According to transition-state theory on ωB97M-V//r²SCAN+rVV10, the reaction [C4H9S]* + ZrCp(NMe2)3 → NMe2* + [C4H9S]Zr(C5H5)(NMe2)2 (ZrCp(NMe2)3 = (cyclopentadienyl)tris(dimethylamido)zirconium) at a full inhibitor layer of butanethiol (bound by BuSH + OH* → C4H9S* + H2O; 3.3 per nm²), less one molecule per cell, on amorphous HfO2 with 6.7 OH per nm² (1.19 nm² cell, gas at 10 Pa) (remark: not checked against measurements; in the adsorbed product the ligand only bridges to the surface; no saddle was found; one patch of a glass that a learned potential made; the products lie above the transition state; with estimated vibrations) has a log10 of the net rate per site in s⁻¹ at 150 °C, ignoring competing reactions of -8.5, a log10 of the net rate per site in s⁻¹ at 250 °C, ignoring competing reactions of -9.1 and a log10 of the net rate per site in s⁻¹ at 350 °C, ignoring competing reactions of -7.1.
At the transition-state theory on optB88-vdW//r²SCAN+rVV10 level, the reaction [C4H9S]* + Ru(acac)3 → acac* + [C4H9S]Ru(acac)2 (Ru(acac)3 = tris(acetylacetonato)ruthenium) at a full inhibitor layer of butanethiol (bound by BuSH → C4H9S* + ½ H2; 5.7 per nm²) on bare ruthenium(0001) (1.57 nm² surface unit cell, gas-phase pressure of 10 Pa) (remark: not checked against measurements; a surface atom is drawn up, over an unknown barrier; an inhibitor lifts off the surface, over an unknown barrier; from a constrained structure, not a true saddle; includes a rearrangement of the surface; its electronic state is in doubt; the final products' energy is unknown; the top may be a constrained point on the way into the layer; with estimated vibrations) shows a log10 of the net rate per site in s⁻¹ at 150 °C, ignoring competing reactions of -78.5, a log10 of the net rate per site in s⁻¹ at 250 °C, ignoring competing reactions of -64.9 and a log10 of the net rate per site in s⁻¹ at 350 °C, ignoring competing reactions of -55.6.
According to transition-state theory on ωB97M-V//r²SCAN+rVV10, the reaction O-H* + Ru(EtCp)2 → O-Ru(EtCp)* + EtCpH (Ru(EtCp)2 = bis(ethylcyclopentadienyl)ruthenium) at a full inhibitor layer of trimethoxy(phenyl)silane (bound by SiPh(OMe)3 + H* → SiC8H11O2* + CH4O; 2.1 per nm²), less one molecule per cell, on amorphous SiO2 with 4.1 OH per nm² (1.45 nm² cell, gas at 10 Pa) (remark: not checked against measurements; one patch of a glass that a learned potential made; the product can fall back, so it assumes a further step that takes 1 s; the reference layer relaxed to a lower form; the slab has a lower form; with estimated vibrations) has a log10 of the net rate per site in s⁻¹ at 250 °C, ignoring competing reactions of -15.3 and a log10 of the net rate per site in s⁻¹ at 350 °C, ignoring competing reactions of -12.2.
According to transition-state theory on HSE06-D3(BJ)//r²SCAN+rVV10, the reaction [C8H17O3P]H* + HfCl4 → [C8H17O3P]HfCl3* + HCl at a full inhibitor layer of octylphosphonic acid (bound by OctPO3H2 + NH2* → PC8H18O3* + NH3; 4.3 per nm²) on amorphous Si3N4 with 4.3 NH2 and 4.3 NH per nm² (1.16 nm² cell, gas at 10 Pa) (remark: not checked against measurements; a chelated product may be lower; from a constrained structure, not a true saddle; its edge-sharing tetrahedra may be unusually reactive; one patch of a glass that a learned potential made; the slab has a lower form; the top may be a constrained point on the way into the layer; with estimated vibrations) has a log10 of the net rate per site in s⁻¹ at 150 °C, ignoring competing reactions of -14.3, a log10 of the net rate per site in s⁻¹ at 250 °C, ignoring competing reactions of -11.9 and a log10 of the net rate per site in s⁻¹ at 350 °C, ignoring competing reactions of -10.2.
At the transition-state theory on optB88-vdW//r²SCAN+rVV10 level, the reaction [C8H17S]* + Mo(CO)6 → [C8H17S]Mo(CO)5* + CO at a full inhibitor layer of 1-octanethiol (bound by OctSH → C8H17S* + ½ H2; 5.6 per nm²), less one molecule per cell, on bare (100) face of TiN (1.78 nm² surface unit cell, gas-phase pressure of 10 Pa) (remark: not checked against measurements; from a constrained structure, not a true saddle; its electronic state is in doubt; the final products' energy is unknown; the reference layer relaxed to a lower form; with estimated vibrations) shows a log10 of the net rate per site in s⁻¹ at 150 °C, ignoring competing reactions of -34.4, a log10 of the net rate per site in s⁻¹ at 250 °C, ignoring competing reactions of -28.2 and a log10 of the net rate per site in s⁻¹ at 350 °C, ignoring competing reactions of -24.0.
At the transition-state theory on optB88-vdW//r²SCAN+rVV10 level, the reaction HfCp2Me2 → HfC11H13* + CH3* (HfCp2Me2 = bis(cyclopentadienyl)dimethylhafnium) at a full inhibitor layer of butanethiol (bound by BuSH → C4H9S* + ½ H2; 6.1 per nm²), less one molecule per cell, on bare copper(111) (1.48 nm² surface unit cell, gas-phase pressure of 10 Pa) (remark: not checked against measurements; a surface atom is drawn up, over an unknown barrier; from a constrained structure, not a true saddle; the final products' energy is unknown; the inhibitors move aside, over an unknown barrier; with estimated vibrations) shows a log10 of the net rate per site in s⁻¹ at 150 °C, ignoring competing reactions of -57.6, a log10 of the net rate per site in s⁻¹ at 250 °C, ignoring competing reactions of -46.9 and a log10 of the net rate per site in s⁻¹ at 350 °C, ignoring competing reactions of -39.7.
At the transition-state theory on rev-vdW-DF2//r²SCAN+rVV10 level, the reaction C3H7O* → C3H6O + H* at a full inhibitor layer of isopropanol (bound by iPrOH → C3H7O* + ½ H2; 4.0 per nm²) on bare tungsten(110) (simulation cell cross-section 1.48 nm²) (remark: r2SCAN+rVV10 missed its lab check on layers' densities and losses; the loss may only thin the layer; with estimated vibrations) shows a log10 of the net rate per site in s⁻¹ at 150 °C, ignoring competing reactions of 0.6, a log10 of the net rate per site in s⁻¹ at 250 °C, ignoring competing reactions of 3.6, a log10 of the net rate per site in s⁻¹ at 350 °C, ignoring competing reactions of 5.6 and a log10 of the net rate per site in s⁻¹ at 450 °C, ignoring competing reactions of 6.8.
At the transition-state theory on HSE06-D3(BJ)//r²SCAN+rVV10 level, the reaction Mo(cht)(CO)2* + H2 → Mo(cht)(CO)(H2)* + CO on Si(100)-(2×1), with one H on each dimer atom, carrying the product of Mo(cht)(CO)3 → Mo(cht)(CO)2* + CO (1.18 nm² surface unit cell, gas-phase pressure of 10 Pa) (remark: not checked against measurements; the saddle may be that of another motion; with estimated vibrations) shows a log10 of the net rate per site in s⁻¹ at 150 °C, ignoring competing reactions of -16.2, a log10 of the net rate per site in s⁻¹ at 250 °C, ignoring competing reactions of -12.0, a log10 of the net rate per site in s⁻¹ at 350 °C, ignoring competing reactions of -9.2 and a log10 of the net rate per site in s⁻¹ at 450 °C, ignoring competing reactions of -7.1.
According to transition-state theory on HSE06-D3(BJ)//r²SCAN+rVV10, the reaction MoOF3* + H2 → MoHF3(OH)* on hydroxylated monoclinic ZrO<sub>2</sub>(-111), with 4.5 bridging OH per nm², carrying the product of O-H* + MoOF<sub>4</sub> → O-MoOF<sub>3</sub>* + HF (1.33 nm² surface unit cell, gas-phase pressure of 10 Pa) (remark: not checked against measurements; includes a rearrangement of the surface; the product can fall back, so it assumes a further step that takes 1 s; with estimated vibrations) has a log10 of the net rate per site in s⁻¹ at 150 °C, ignoring competing reactions of -13.8, a log10 of the net rate per site in s⁻¹ at 250 °C, ignoring competing reactions of -12.7, a log10 of the net rate per site in s⁻¹ at 350 °C, ignoring competing reactions of -12.5 and a log10 of the net rate per site in s⁻¹ at 450 °C, ignoring competing reactions of -12.4.
At the transition-state theory on r²SCAN+rVV10 level, the reaction Mo(CO)6 → Mo(CO)6* (between the inhibitors) at a full inhibitor layer of 2,2,6,6-tetramethyl-3,5-heptanedione (enol) (bound by Hthd → C11H19O2* + ½ H2; 1.3 per nm²) on bare molybdenum(110) (1.54 nm² surface unit cell, gas-phase pressure of 10 Pa) (remark: not checked against measurements; from a constrained structure, not a true saddle; the top may be a constrained point on the way into the layer; with estimated vibrations) shows a log10 of the net rate per site in s⁻¹ at 150 °C, ignoring competing reactions of 2.7, a log10 of the net rate per site in s⁻¹ at 250 °C, ignoring competing reactions of 1.6 and a log10 of the net rate per site in s⁻¹ at 350 °C, ignoring competing reactions of 0.9.
According to transition-state theory on HSE06-D3(BJ)//r²SCAN+rVV10, the reaction HfCl4 → HfCl3* + Cl* at a full inhibitor layer of (dimethylamino)trimethylsilane (bound by SiMe3(NMe2) + H* → SiC3H9* + C2H7N; 2.8 per nm²), less one molecule per cell, on hydroxylated wurtzite ZnO(0001) (5.6 bridging OH/nm²) (1.44 nm² surface unit cell, gas-phase pressure of 10 Pa) (remark: not checked against measurements; the polar slab has an unscreened field; the product can fall back, so it assumes a further step that takes 1 s; with estimated vibrations) has a log10 of the net rate per site in s⁻¹ at 150 °C, ignoring competing reactions of -4.9, a log10 of the net rate per site in s⁻¹ at 250 °C, ignoring competing reactions of -3.8 and a log10 of the net rate per site in s⁻¹ at 350 °C, ignoring competing reactions of -3.1.
At the transition-state theory on HSE06-D3(BJ)//r²SCAN+rVV10 level, the reaction C5H7O2* + H2O → Hacac + OH* at a full inhibitor layer of acetylacetone (enol) (bound by Hacac + OH* → C5H7O2* + H2O; 3.6 per nm²) on amorphous Al<sub>2</sub>O<sub>3</sub> film surface with an areal OH density of 7.2/nm² (1.11 nm² surface unit cell, gas-phase pressure of 10 Pa) (remark: r2SCAN+rVV10 missed its lab check on layers' densities and losses; one patch of a glass that a learned potential made; the loss may only thin the layer; the slab has a lower form; the top comes before the co-reactant splits) shows a log10 of the net rate per site in s⁻¹ at 150 °C, ignoring competing reactions of -5.8, a log10 of the net rate per site in s⁻¹ at 250 °C, ignoring competing reactions of -4.4, a log10 of the net rate per site in s⁻¹ at 350 °C, ignoring competing reactions of -3.4 and a log10 of the net rate per site in s⁻¹ at 450 °C, ignoring competing reactions of -2.7.
At the transition-state theory on optB88-vdW//r²SCAN+rVV10 level, the reaction Ru(dmbd)(CO)2* + H2 → Ru(dmbd)(CO)(H2)* + CO on wurtzite CoO(0001) with 5.7 bridging OH per nm² (a model of cobalt's native oxide), carrying the product of Ru(dmbd)(CO)3 → Ru(dmbd)(CO)2* + CO (1.40 nm² cell, gas at 10 Pa) (remark: not checked against measurements; a higher saddle may lie on the way; a lower path may exist; other bonds change too; the ligand could probably leave far faster unaided; this method nearly closes the oxide's gap; with estimated vibrations) shows a log10 of the net rate per site in s⁻¹ at 150 °C, ignoring competing reactions of -11.7, a log10 of the net rate per site in s⁻¹ at 250 °C, ignoring competing reactions of -8.4, a log10 of the net rate per site in s⁻¹ at 350 °C, ignoring competing reactions of -6.1 and a log10 of the net rate per site in s⁻¹ at 450 °C, ignoring competing reactions of -4.5.
According to transition-state theory on rev-vdW-DF2//r²SCAN+rVV10, the reaction [C4H9O3P]H* + Hf(NMe2)4 → [C4H9O3P]Hf(NMe2)3* + HNMe2 (Hf(NMe2)4 = tetrakis(dimethylamido)hafnium) at a full inhibitor layer of butylphosphonic acid (bound by BuPO3H2 → PC4H10O3* + ½ H2; 4.8 per nm²), less one molecule per cell, on bare Pt(111) (1.67 nm² cell, gas at 10 Pa) (remark: not checked against measurements; an upper limit; the reference layer relaxed to a lower form; with estimated vibrations) has a log10 of the net rate per site in s⁻¹ at 150 °C, ignoring competing reactions of 4.1, a log10 of the net rate per site in s⁻¹ at 250 °C, ignoring competing reactions of 4.1 and a log10 of the net rate per site in s⁻¹ at 350 °C, ignoring competing reactions of 4.0.
At the transition-state theory on rev-vdW-DF2//r²SCAN+rVV10 level, the reaction Mo(cht)(CO)3 → Mo(cht)(CO)2* + CO* (Mo(cht)(CO)3 = tricarbonyl(cycloheptatriene)molybdenum) on bare cobalt(0001) (0.84 nm² surface unit cell, gas-phase pressure of 10 Pa) (remark: this method missed its lab check on sticking probabilities) shows a log10 of the net rate per site in s⁻¹ at 150 °C, ignoring competing reactions of 4.2, a log10 of the net rate per site in s⁻¹ at 250 °C, ignoring competing reactions of 4.1, a log10 of the net rate per site in s⁻¹ at 350 °C, ignoring competing reactions of 4.1 and a log10 of the net rate per site in s⁻¹ at 450 °C, ignoring competing reactions of 4.1.
At the transition-state theory on HSE06-D3(BJ)//r²SCAN+rVV10 level, the reaction Si-H* + MoCl5 → Si-MoCl4* + HCl on hydrogen-terminated 4H-SiC(0001) surface with one H bonded to each topmost Si (0.98 nm² surface unit cell, gas-phase pressure of 10 Pa) (remark: r2SCAN+rVV10 missed its lab check on sticking probabilities; from a constrained structure, not a true saddle; on the hexagonally stacked one of this polytype's two terraces; with estimated vibrations) shows a log10 of the net rate per site in s⁻¹ at 150 °C, ignoring competing reactions of -12.7, a log10 of the net rate per site in s⁻¹ at 250 °C, ignoring competing reactions of -10.4, a log10 of the net rate per site in s⁻¹ at 350 °C, ignoring competing reactions of -8.8 and a log10 of the net rate per site in s⁻¹ at 450 °C, ignoring competing reactions of -7.7.